Calculated properties

| Crystal | System | Theory | Remark | Result |
|---|---|---|---|---|
| CCHCHCCHCHCH2CO* → CCHCHCCHCHCHCO* + H* on Rh(211) | - | RPBE//rev-vdW-DF2 | not checked against measurements | surface reaction energy ΔE, each adsorbate in its own cell -0.03 eV |
| the reaction BBr* → B* + Br* on Mo(110) | - | optB88-vdW//rev-vdW-DF2 | not checked against measurements | surface reaction energy ΔE, each adsorbate in its own cell -0.88 eV |
| elementary step C2H6* → C2H5* + H* at the N/Ti-terminated (100) surface of TiN | - | optB88-vdW//rev-vdW-DF2 | not checked against measurements | surface reaction energy ΔE, each adsorbate in its own cell 0.95 eV |
| H2(ads) → 2 H(ads) on Co(0001) | - | RPBE//rev-vdW-DF2 | not checked against measurements | surface reaction energy ΔE, each adsorbate in its own cell -0.78 eV |
| CH2NH2* → CH2NH* + H* on Ru(0001) | - | optB88-vdW//rev-vdW-DF2 | not checked against measurements | surface reaction energy ΔE, each adsorbate in its own cell -0.22 eV |
| clean vicinal Si(001)-2×1 with rebonded SB steps | reaction SiH3Cl(g) → SiH2Cl* + H* (dissociative adsorption) at two neighbouring rebonded atoms at a step's foot (bare Si and bare Si), 4.73 nm² supercell | HSE06-D3(BJ)//r²SCAN+rVV10 | not checked against measurements; a structure isn't fully relaxed; the steps were kept buckled, though a level form with spins is lower in some methods | reaction energy relative to the separated reactants -2.58 eV |
| reaction of Ti(N(CH3)2)2Cl2* with AlH3* to form Ti(N(CH3)2)2Cl* and AlH3Cl* on Al-terminated Al3Ti(110) | - | optB88-vdW//rev-vdW-DF2 | this method puts whole depositions too far uphill | surface reaction energy ΔE, each adsorbate in its own cell 0.04 eV |
| the reaction MoOCl4* + SiCl3* → MoOCl3* + SiCl4* on Si-terminated Mo3Si(110) | - | r²SCAN+rVV10//rev-vdW-DF2 | this method puts whole depositions too far uphill | surface reaction energy ΔE, each adsorbate in its own cell 0.60 eV |
| amorphous Si3N4 with 4.3 NH2 and 4.3 NH per nm² | reaction Ru(chd)(CO)3 → RuC9H8O3(NH2)* (in which the surface's Si-N bond parts, with what it took from the surface in brackets; Ru(chd)(CO)3 = tricarbonyl(1,3-cyclohexadiene)ruthenium) at a full inhibitor layer of acetylacetone (enol) (bound by Hacac + NH2* → C5H7O2* + NH3; 3.4 per nm²), less one molecule per cell,, 1.16 nm² cell | r²SCAN+rVV10 | not checked against measurements; its edge-sharing tetrahedra may be unusually reactive; one patch of a glass that a learned potential made; the slab has a lower form | reaction energy to the adsorbed products, relative to the separated reactants 0.29 eV |
| NH* + * → H* + N* on W(110), with * a surface site | - | r²SCAN+rVV10//rev-vdW-DF2 | not checked against measurements | surface reaction energy ΔE, each adsorbate in its own cell -0.34 eV |
| otherwise H-terminated Si(110) | reaction I* + H* → HI(g) (recombinative desorption) at two top atoms that surface each other across a trough (Si-I and Ge-H), 1.25 nm² supercell | r²SCAN+rVV10 | not checked against measurements | reaction energy to the separated products 2.89 eV |
| amorphous Al2O3 with 7.2 OH per nm² | reaction O-H* + MoO2Br2 → O-MoO2Br* + HBr at a full inhibitor layer of aniline (bound by aniline + OH* → C6H6N* + H2O; 4.5 per nm²), 1.11 nm² cell | optB88-vdW//r²SCAN+rVV10 | not checked against measurements; one patch of a glass that a learned potential made; the slab has a lower form | reaction energy from the separated reactants to the separated products 0.63 eV |
| reaction Ni(tmeda)Cl2* + H* → Ni(tmeda)Cl* + HCl* on Si-terminated NiSi2(111) | tmeda: tetramethylethylenediamine | r²SCAN+rVV10//rev-vdW-DF2 | this method puts whole depositions too far uphill | surface reaction energy ΔE, each adsorbate in its own cell 0.04 eV |
| the reaction cyclo[CCCHCHCH]* → CCHCHCHC* on Si-terminated C49-TiSi2(021) (axes a < c < b) | - | optB88-vdW//rev-vdW-DF2 | not checked against measurements | surface reaction energy ΔE, each adsorbate in its own cell 0.31 eV |
| the reaction Al(CH3CH(CH2)CH3)2(EtCp)* → Al(CH3CH(CH2)CH3)2* + (EtCp)* on Al/Ir-terminated IrAl(110) | - | r²SCAN+rVV10//rev-vdW-DF2 | this method puts whole depositions too far uphill | surface reaction energy ΔE, each adsorbate in its own cell 0.03 eV |
| reaction H2* → 2 H* on Mo/Si-terminated tetragonal MoSi2(110) | - | RPBE//rev-vdW-DF2 | not checked against measurements | surface reaction energy ΔE, each adsorbate in its own cell 0.20 eV |